Computed values

* antipolar orthorhombic (Pbca) ZrO2 with uncompensated vacancies on 1.56% of the O sites, clamped to the polar phase's (111) plane at +2% biaxial strain, in its own lowest orientation, Zr32O63 cell: r2SCAN (remark: not checked against measurements) energy relative to the polar orthorhombic Pca2_1 film 0.6 meV per formula unit
* polar orthorhombic (Pca21) HfO2 with Y on 12.5% of the cation sites and compensating vacancies on 3.12% of the O sites, clamped to the polar phase's (111) plane at +2% biaxial strain, in its own lowest orientation, one quasi-random Hf28Y4O62 cell: r2SCAN+rVV10 (remark: not checked against measurements) energy relative to the polar orthorhombic Pca2_1 film 0.0 meV per formula unit
* Pca2₁ ZrO2 with 3.12% Zn on cation sites, compensated by vacancies on 1.56% of O sites, epitaxial constraint: polar phase (111), biaxial strain -2%, orientation of lowest energy for this phase, 1 SQS, Zr31ZnO63: r2SCAN+rVV10 (remark: not checked against measurements) energy relative to the polar orthorhombic Pca2_1 film 0.0 meV per formula unit
* HfO2 (Pbcn, SG 60) with tin at 6.25% of cation sites, epitaxial constraint: polar phase (111), biaxial strain +2%, orientation of lowest energy for this phase, 1 SQS, Hf30Sn2O64: PBEsol (remark: not checked against measurements) energy relative to the polar orthorhombic Pca2_1 film 34.4 meV per formula unit
* tetragonal P42/nmc Hf0.5Zr0.5O2 with Be substituting 3.12% of the cation sites and charge-compensating vacancies on 1.56% of the O sites, epitaxial constraint: polar phase (001), biaxial strain +2%, orientation of lowest energy for this phase, 1 SQS, Zr16Hf15BeO63: PBEsol (remark: the same calculation in r2SCAN+rVV10 missed its lab check; the tetragonal cell is distorted, and is tetragonal only on average) energy relative to the polar orthorhombic Pca2_1 film -26.5 meV per formula unit
* Pca2₁ ZrO2 with 12.5% Gd on cation sites, compensated by vacancies on 3.12% of O sites, epitaxial constraint: polar phase (001), biaxial strain 0%, orientation of lowest energy for this phase, 1 SQS, Zr28Gd4O62: PBEsol (remark: not checked against measurements; a more distorted form of the stress-free polar phase is lower) energy relative to the polar orthorhombic Pca2_1 film 0.0 meV per formula unit
* non-polar orthorhombic HfO2 (space group Pbcn) doped with 6.25 cat.% La and charge-balanced by oxygen vacancies on 1.56% of oxygen sites, epitaxial constraint: polar phase (111), biaxial strain +1%, orientation of lowest energy for this phase, 1 SQS, Hf30La2O63: r2SCAN+rVV10 (remark: not checked against measurements) energy relative to the polar orthorhombic Pca2_1 film 65.8 meV per formula unit
* Pca2₁ Hf0.5Zr0.5O2 with 3.12% Ba on cation sites, compensated by vacancies on 1.56% of O sites, epitaxial constraint: polar phase (111), biaxial strain -3%, orientation of lowest energy for this phase, 1 SQS, Zr16Hf15BaO63: HSE06 on r2SCAN+rVV10 geometries (remark: not checked against measurements) energy relative to the polar orthorhombic Pca2_1 film 0.0 meV per formula unit